First-principles data

[r2SCAN] MgPbF₆ [#148], Sn substitutional on Pb, 1 out of 4: calculated width of the largest electronic gap close to EF = 4.218 eV, calculated energy separation between the highest filled and lowest empty states = 4.218 eV